First-principles data

Q: What does DFT (LDA) give for P42/nmc-phase HfO2 (tetragonal) (coherent with the (111) plane of the polar phase at -1% biaxial strain, in its own most stable orientation) (remark: not checked against measurements)?
A: The orientationally averaged ε∞ is 5.22.